crystal & symmetry & case & functional & remark & result \\
\hline
monoclinic hafnium(IV) oxide & P2$_1$/c & nearest-neighbor $\mathrm{W_{Hf}}$–$\mathrm{Zr_{Hf}}$ pair, charge +1, spin 1/2, about C1 symmetry, nucleus: Hf with 7 O at 2.04 to 2.28 Å, 3.41 Å from the atom with the most spin & PBEsol on HSE06 geometries & - & net spin on the atom (in its Voronoi cell) 0.010 electrons \\
4H-carborundum & P6$_3$mc & nearest-neighbor $\mathrm{Be_{Si}}$–$\mathrm{Mg_{Si}}$ pair, 4H polytype, charge 0, spin 1, on the hexagonal site of Si and the hexagonal site of Si, about C1 symmetry, nucleus: Si with 4 C at 1.84 to 1.90 Å, 1.87 Å from the atom with the most spin & r²SCAN on HSE06 geometries & may be spin-contaminated & net spin on the atom (in its Voronoi cell) 0.002 electrons \\
diamond cubic elemental silicon & - & nearest-neighbor $\mathrm{In_{Si}}$–$\mathrm{Pt_{Si}}$ pair, charge 0, spin 1/2, about Cs symmetry, nucleus: Si with 4 Si at 2.34 to 2.36 Å, 6.13 Å from the atom with the most spin, mean of 2 alike & HSE06 & - & net spin on the atom (in its Voronoi cell) 0.037 electrons; net s spin on the atom (in its PAW sphere) 0.003 electrons; net p spin on the atom (in its PAW sphere) 0.014 electrons; net d spin on the atom (in its PAW sphere) 0.002 electrons \\
wurtzite aluminium nitride & P6$_3$mc & nearest-neighbor $\mathrm{S_{N}}$–$\mathrm{Zr_{Al}}$ pair, charge -1, spin 1/2, about C1 symmetry, nucleus: Zr with 4 N at 2.13 to 2.50 Å and 1 S at 2.42 Å, part of the defect and with the most spin & DD-PBE0 on HSE06 geometries & the ground state is unsure & net spin on the atom (in its Voronoi cell) 0.484 electrons \\
α-quartz silicon(IV) oxide & - & nearest-neighbor $\mathrm{S_{O}}$–$\mathrm{Sn_{Si}}$ pair, charge +3, spin 1/2, about C1 symmetry, nucleus: S with 2 O at 1.55 Å, part of the defect and with the most spin & DD-PBE0 on HSE06 geometries & - & net spin on the atom (in its Voronoi cell) 0.660 electrons \\
HfZrO4 & Pc & La on Zr's site next to W on Hf's site, polar orthorhombic phase, Hf and Zr in alternate (001) planes, charge -1, spin 1, about C1 symmetry, nucleus: Zr with 7 O at 2.04 to 2.25 Å, 3.43 Å from the atom with the most spin & DD-PBE0 on HSE06 geometries & - & net spin on the atom (in its Voronoi cell) 0.005 electrons \\
monoclinic zirconium(IV) oxide & P2$_1$/c & nearest-neighbor $\mathrm{Cl_{O}}$–$\mathrm{Vac_{O}}$ pair, charge 0, spin 1/2, on the O site with 3 Zr at a mean 2.09 Å and the O site with 3 Zr at a mean 2.09 Å, about C1 symmetry, nucleus: Zr with 7 O at 2.06 to 2.25 Å, 3.36 Å from the atom with the most spin & PBEsol on HSE06 geometries & - & net spin on the atom (in its Voronoi cell) 0.029 electrons \\
BN & F-43m & Si on B's site next to a vacancy of B, charge 0, spin 1, about Cs symmetry, nucleus: B with 4 N at 1.51 to 1.58 Å, 4.1 Å from the atom with the most spin, mean of 2 alike & r²SCAN on HSE06 geometries & - & net spin on the atom (in its Voronoi cell) -0.003 electrons \\
hafnon (hafnium(IV) silicate) & - & nearest-neighbor $\mathrm{Si_{Hf}}$–$\mathrm{Si_{Hf}}$ pair, charge -1, spin 1/2, about C1 symmetry, nucleus: Si with 4 O at 1.60 to 1.68 Å, part of the defect, 2.89 Å from the atom with the most spin & HSE06 & this charge is never the stable one & net spin on the atom (in its Voronoi cell) 0.034 electrons; net s spin on the atom (in its PAW sphere) -0.001 electrons; net d spin on the atom (in its PAW sphere) 0.003 electrons \\
hexagonal lanthanum sesquioxide & P$\bar{3}$m1 & nearest-neighbor $\mathrm{N_{O}}$–$\mathrm{Si_{La}}$ pair, charge +3, spin 1/2, on the O site with 4 La at a mean 2.39 Å, about C1 symmetry, nucleus: La with 6 O at 2.30 to 2.71 Å and 1 N at 2.71 Å, 2.71 Å from the atom with the most spin & PBEsol on HSE06 geometries & - & net spin on the atom (in its Voronoi cell) 0.003 electrons \\
zinc-blende GaAs & F-43m & interstitial Fe, charge +1, spin 3/2, about C3v symmetry, nucleus: Ga with 4 As at 2.45 to 2.47 Å, 4.74 Å from the atom with the most spin, mean of 3 alike & r²SCAN on HSE06 geometries & - & net spin on the atom (in its Voronoi cell) 0.004 electrons \\
zincblende gallium monophosphide & - & nearest-neighbor $\mathrm{Cd_{Ga}}$–$\mathrm{H_{i}}$ pair, charge -1, spin 1/2, about C3v symmetry, nucleus: P with 3 Ga at 2.32 to 2.33 Å and 1 Cd at 2.50 Å, 5.6 Å from the atom with the most spin, mean of 3 alike & HSE06 & this charge is never the stable one & net spin on the atom (in its Voronoi cell) 0.020 electrons; net s spin on the atom (in its PAW sphere) 0.002 electrons; net p spin on the atom (in its PAW sphere) 0.006 electrons; net d spin on the atom (in its PAW sphere) 0.001 electrons \\